Calculated properties

| crystal | space group | case | method | remark | result |
|---|---|---|---|---|---|
| hydroxylated monoclinic HfO2 (-111) facet with 2.3 terminal OH and 2.3 μ-OH groups per nm² | - | surface Hf atom (bonded to 6 O, and to N of the adsorbate; 1.7 Å below the adsorbate-free surface's top heavy atom; one of 2 alike) beside intact adsorbed Hf(NEtMe)4, coverage 0.76 × 10¹⁴ cm⁻² | HSE06 ΔSCF on r2SCAN+rVV10 geometries | its lab check passed, but had no case like this; its calibration, in a metal, may not carry over; less sure for a transition metal in a compound | Hf 4f7/2 XPS peak position on a binding-energy scale zeroed at the adsorbate-free surface's vacuum level and calibrated with one measured line 21.27 eV |
| SiH2Cl(ads) → SiH2(ads) + Cl(ads) on the Mo(111) surface | - | - | RPBE//rev-vdW-DF2 | no saddle was found on the path | proposed-path barrier height above the adsorbed initial state 0.00 eV |
| aqueous oxidation of the Si-Si bond of Si(BH3⁻)(SiH3)(OH)-SiH3 (a cluster model of silicon with boron) by HO2⁻ | - | multistep oxidation in 1 M etchant with 3 extra explicit solvent waters | LC-ωPBE-D3(BJ)/SMD//B3LYP-D4 | this method missed its lab check; continuum solvation is poor at so high a charge | free energy of activation ΔG_act (25 °C, max. rise from reactants or any prior minimum) 84.3 kJ mol⁻¹; log₁₀(k_TST/s⁻¹) per bond (25 °C, [etchant] = 1 M) -2.0 |
| wurtzite Al0.67Sc0.33N with 8.33% B on the cation sublattice | - | unstressed, disorder represented by a single Al28Sc16B4N48 quasirandom cell | r2SCAN meta-GGA | the same calculation in r2SCAN+rVV10 missed its lab check | basal-plane high-frequency permittivity ε_∞,11, 3 ∥ c 5.09; ε_∞,∥ 5.32 |
| bare RuAl(110) surface | - | surface Ru atom (bonded to 6 Al and 4 Ru, and to I of the adsorbate; 0.1 Å above the adsorbate-free surface's top heavy atom; one of 2 alike) beside intact adsorbed SiH2I2, coverage 1.00 × 10¹⁴ cm⁻² | RPBE ΔSCF on r2SCAN+rVV10 geometries | its lab check passed, but had no case like this; at best metastable, as a reacted form is lower | E_B(Ru 3d5/2) − E_B(substrate Ru 3d5/2) 0.10 eV |
| Al2O3 (amorphous) | - | reaction Al-O + NH3 → Al-NH2 + H-O of one molecule with one Al-O bond, transition state at one 1.88 Å bond chosen for its low TS energy, attacked Al coordinated by 5 O, leaving O by 3 Al at 94° and 131° to that bond | r2SCAN+rVV10 | a learned potential made the glass; other bonds change too; the attacked bond doesn't fully break | imaginary wavenumber ν̃‡ with the spectator glass atoms fixed 385 1/cm; Al(attacked)–O(leaving) distance 2.28 Å; Al···N separation of the attacked centre and the guest molecule's N 2.00 Å; distance between the N of the molecule and the transferred H 1.53 Å; internuclear distance r from the migrating H to the leaving-group O 1.10 Å |
| interstitial H in amorphous In-Ga-Zn oxide (In:Ga:Zn = 4:1:1) | - | 174-atom sample no. 2 | DD-PBE0 + transition-state theory with r2SCAN prefactors | a learned potential made the glass; the activation energy is too high, to judge by measurements | activation energy of the defect's diffusivity at charge +1, 100 to 400 °C 1.22 eV; base-10 logarithm of the diffusivity prefactor D_0 in cm²/s in the +1 charge state, 100–400 °C -1.9 |
| isolated neutral In–Cs atom pair | - | energy: CM frame, scattering: classical, potential: repulsive part, state: lowest found | scalar-relativistic CCSD(T) | not checked against measurements | transport cross section at 100 eV 5.96 Å²; transport cross section at 300 eV 3.74 Å²; transport cross section at 1000 eV 2.12 Å²; transport cross section at 3000 eV 1.13 Å² |
| H atom loss from gas-phase CH2FCH=CH2 to form CHFCHCH2 | - | parent molecule: 3-fluoropropene | CCSD(T)//ωB97X-D3(BJ) | not checked against measurements | dissociation energy at 0 K 3.59 eV |
| a-SiO2 (4.1 OH/nm²) | - | reaction O-H* + AlMe2(OiPr) → O-AlMe(OiPr)* + CH4 (AlMe2(OiPr) = isopropoxodimethylaluminium) at a full inhibitor layer of (dimethylamino)trimethylsilane (bound by SiMe3(NMe2) + H* → SiC3H9* + C2H7N; 2.8 per nm²), less one molecule per cell,, 1.45 nm² periodic slab, gas held at 10 Pa | transition-state theory on HSE06-D3(BJ)//r2SCAN+rVV10 | not checked against measurements; an unconfirmed saddle; one patch of a glass that a learned potential made; the slab has a lower form; with estimated vibrations | base-10 logarithm of the unimolecular rate constant from the adsorbed state in s⁻¹ at 250 °C 6.4 |
| t-ZrO2 | - | nickel interstitial defect (Ni(i)), atoms exchanged with reservoirs of the pure elements | r2SCAN with HSE06 band edges | a lower state may be missing; not checked against measurements | formation energy (E_F = E_g/2) 2.07 eV; equilibrium charge state for a mid-gap Fermi level 2 e |
| gaseous ZnEt2(OMe2) | - | name: (dimethyl ether)diethylzinc | PBE0-D3(BJ)//ωB97X-D3(BJ) | not checked against measurements; more diffuse functions might bind the anion more; the ion is at best metastable | anion VDE (anion is a weakly bound complex of fragments) 0.30 eV |
| Cl at the asymmetric 104° grain boundary (2 -3 5)/(-1 0 -1) in MnP-type NiSi | - | lowest arrangement found, 3.16 solute atoms per nm² | PBEsol + Landauer transport | the same calculation in r2SCAN missed its lab check on pure metals' clean boundaries; the solute changed the boundary's structure; a lower structure may exist; may not be converged | additional specific resistance due to the solute 0.38 fΩ m²; specific resistance 2.23 fΩ m²; mean electron reflectance with the (2 -3 5) grain as the incident side 55.8 %; mean electron reflectance with the (-1 0 -1) grain as the incident side 59.2 %; Landauer–Büttiker conductance per unit area 0.2579 ×10¹⁵ S/m² |
| CH3O(ads) on NiAl(110), mixed Al–Ni termination | - | A = 0.94 nm² | RPBE//rev-vdW-DF2 | not checked against measurements; the surface itself rearranges | mean energy of formation per adspecies at a surface density of 8.5 nm⁻², relative to CH4(g), H2O(g) and H2(g) 1.11 eV; mean energy of formation per adspecies at a surface density of 9.6 nm⁻², relative to CH4(g), H2O(g) and H2(g) 1.24 eV |
| Ge (Fd-3m) doped with 1.56 at.% substitutional In (6.8×10²⁰ cm⁻³) | - | regularly spaced neutral dopants, constrained to the pristine r2SCAN cell, no SO coupling, CBM assigned to the L point | LAK on r2SCAN geometries | not checked against measurements | v_doped/v_undoped (band velocity at the Fermi surface, supercell folding corrected) 0.99; unfolded-band spectral weight at k_F 85 %; contribution of indium orbitals to the band on the Fermi surface (FS) 5.3 %; contribution of the replaced host atom to the band at the Fermi surface before doping 1.6 % |
| bare MgO(100) surface | - | Br atom (bonded to Mg of the surface; accepting an H bond from O) of reacted HBr (split into Br (on Mg) and H (on O)), coverage 0.71 × 10¹⁴ cm⁻² | r2SCAN ΔSCF on r2SCAN+rVV10 geometries | not checked against measurements; other products may be lower | Br 3d5/2 core-level shift (CLS) from the line of Br bound to H in gas-phase HBr -4.96 eV; Br 3d5/2 initial-state shift vs. H-bound Br in HBr(g) -3.06 eV; final-state term of ΔBE(Br 3d5/2) vs. gas-phase HBr (reference Br bonded to H) -1.90 eV |
| gaseous triethoxyarsine (As(OEt)3) | - | As atom (bonded to 3 O), gas phase, single molecule | HSE06 ΔSCF on r2SCAN+rVV10 geometries | its lab check passed, but lacked some of these elements; its calibration, in a metal, may not carry over | vacuum-referenced As 3d5/2 core-level binding energy calibrated against one experimental peak 49.63 eV |
| the gas-phase reaction YCp3 + H2O → YCp2(OH) + CpH | - | - | transition-state theory on ωB97M(2)//PBE0-D3(BJ) | not checked against measurements; the saddle lies below the separated products; the barrier from the reactants' complex may be much higher | log10(k′/s⁻¹), with k′ the pseudo-first-order rate constant at 100 Pa co-reactant and 200 °C 0.9; log10(k′/s⁻¹), with k′ the pseudo-first-order rate constant at 100 Pa co-reactant and 300 °C 1.3; log10(k′/s⁻¹), with k′ the pseudo-first-order rate constant at 100 Pa co-reactant and 400 °C 1.6 |
| CuAl2 | I4/mcm | freestanding 3 nm thick membrane with (101) surface orientation, made, 48-atomic-layer slab, Al-terminated on both sides, unrelaxed spacing of 0.34 Å to the subsurface Cu layer | RPBE on rescaled r2SCAN geometries | not checked against measurements | per-atom excess energy E_exc vs. bulk (0 K) 0.062 eV/atom; excess energy per unit nominal surface area at 0 K 0.99 J/m² |
| gas-phase ion-pair formation e⁻ + HfI(NMe2)3 → Hf(NMe2)3⁺ + I⁻ + e⁻ | - | - | B2GP-PLYP-D3(BJ)//ωB97X-D3(BJ) | not checked against measurements | reaction threshold energy from thermochemistry at 0 K 6.69 eV |
| N2O(ads) → NO(ads) + N(ads) on the Rh(111) surface | - | - | r2SCAN+rVV10//rev-vdW-DF2 | the same calculation in rev-vdW-DF2 missed its lab check; the slab's lower magnetic state isn't used | activation barrier relative to the adsorbed reactant 0.16 eV; apparent activation energy relative to the gas-phase reactant -0.63 eV |
| hydrogen interstitial (H_i) in amorphous InGaZnO4 | - | averaged across sites | DD-PBE0 | a learned potential made the glass; not checked against measurements; some of its traps are shallow in r2SCAN, and may ionise in a larger cell | E_CBM - E(+/−) -0.31 eV; (+1/-1) charge transition level below the conduction band minimum, after any downhill hop in each charge state -0.32 eV |
| x = 1.5 composition of a-SiOₓ modeled by Si44O66 | - | reaction Si-Si + H2O → Si-OH + H-Si of one molecule with one Si-Si bond, at one 2.41 Å bond picked for a low transition state, with the attacked Si bonded to 2 O and 2 Si, and the leaving Si to 4 Si at angles of 97°, 118° and 121° to the bond | PBE0-D3(BJ) on r2SCAN+rVV10 geometries | the glass is a bond-switching model | theoretical electronic gap of the cell at k = 0 before the gas molecule enters 5.01 eV; theoretical zone-center band gap of the supercell with the intact molecule next to the reaction site 5.11 eV; theoretical electronic gap of the cell at k = 0 in the transition state (TS) 4.12 eV; theoretical Γ-point electronic gap of the cell in the reaction's final state 4.95 eV |
| TiN | Fm-3m | dissolved Au, rich limits set by the pure elements or spontaneous vacancies, ignoring other compounds | optB86b-vdW on r2SCAN geometries | the same calculation in r2SCAN missed its lab check | activation energy for N-vacancy-mediated diffusion at equilibrium under Ti-rich conditions, referenced to the most stable site 3.40 eV; equilibrium activation energy for diffusion by the N vacancy mechanism, relative to its most stable site (N-rich limit) 8.68 eV |
| amorphous phase of In-Ga-Zn-O with 1:3:6 cation stoichiometry | - | O atom (neighbours Ga at 1.81 Å (which has 4 O), Ga at 1.85 Å (3 O), Zn at 2.00 Å (4 O); 2.78 Å from the defect) at an O vacancy (charge +1; the missing O was bonded to 1 In, 2 Ga and 1 Zn; nearest metals Ga at 1.7 Å, Zn at 2.2 Å, In at 2.6 Å, Ga at 2.8 Å and Ga at 3.1 Å) | HSE06 on r2SCAN geometries | a learned potential made the glass; this form is never the stable one in HSE06 | s-projected atomic spin population (PAW sphere) 0.004 electrons; p spin population ρ_p inside the atom's PAW sphere 0.043 electrons |
| Zr solute atom at the [1-10]-axis Σ11 symmetric tilt CSL boundary on the (113) plane of fcc Cu | - | one impurity atom per 0.85 nm² | DFT (PBEsol) | the same calculation in r2SCAN missed its lab check | impurity segregation energy from substitutional solution in bulk copper, energetically most favourable site (negative if bound) -0.45 eV |
| wurtzite AlN with Mg on 8.33% of the cation sites and O on 8.33% of the anion sites | - | stress-free, one quasi-random Al44Mg4N44O4 cell, uniform polarization reversal through the layered hexagonal structure | DFT-LDA | the same calculation in r2SCAN+rVV10 missed its lab check; real films switch at far lower fields | forward-switching intrinsic E_c, from the steepest gradient of the energy–polarization path 23.7 MV/cm; ideal coercive field from the steepest point of the switching energy profile, backward 23.7 MV/cm |
| the gas-phase dissociative ionization e⁻ + 1-C4F8 → CF2CFCF2CF2 + F⁺ + 2 e⁻ | - | parent molecule: octafluoro-1-butene | B2GP-PLYP-D3(BJ)//ωB97X-D3(BJ) | this method's mean absolute error is over its lab check's limit | reaction threshold energy from thermochemistry at 0 K 22.60 eV |
| wurtzite GaN | P6_3mc | gallium self-interstitial (Ga(i)), charge +2, spin 1/2, about C3v symmetry, nucleus: N with 4 Ga at 1.94 to 1.95 Å, 4.91 Å from the atom with the most spin, mean of 3 alike | r2SCAN on HSE06 geometries | in a test radical the isotropic part was over 25% off the all-electron value | isotropic hyperfine parameter A_iso of ¹⁴N 4.64 MHz; ¹⁴N anisotropic hyperfine constant b (A∥ = a + 2b) 0.45 MHz |
| A15 Mo3Ir | - | - | r2SCAN meta-GGA | not checked against measurements; the lattice has imaginary phonons at 295 K in one or more functionals | ballistic-limit conductance per cross-sectional area, current crossing the (001) plane 0.759 ×10¹⁵ S/m²; ballistic-limit conductance per cross-sectional area, current crossing the (110) plane 0.836 ×10¹⁵ S/m²; ballistic-limit conductance per cross-sectional area, current crossing the (111) plane 0.887 ×10¹⁵ S/m²; orientation-averaged ballistic conductance per unit area 0.836 ×10¹⁵ S/m² |
| gas-phase reaction SiH3(OtBu) → SiH3 + OtBu | - | - | ωB97M-V//PBE0-D3(BJ) | not checked against measurements | bond dissociation enthalpy at 298 K 464.3 kJ mol⁻¹; Gibbs free energy change of the reaction at 298 K and 1 bar 416 kJ mol⁻¹; Gibbs free energy change of the reaction at 500 K and 1 bar 381 kJ mol⁻¹; Gibbs free energy change of the reaction at 700 K and 1 bar 347 kJ mol⁻¹ |
| Ru(0001) (clean surface) | - | C atom (bonded to 3 H and Si; one of 3 alike) of intact adsorbed trimethyl(pyrrolidino)silane, coverage 0.99 × 10¹⁴ cm⁻² | r2SCAN ΔSCF on r2SCAN+rVV10 geometries | not checked against measurements | initial-state part of the C 1s shift (relative to C bonded to 3 H and Si in gaseous SiMe3(NC4H8), after adding the adsorbate-free surface's work function) 1.93 eV |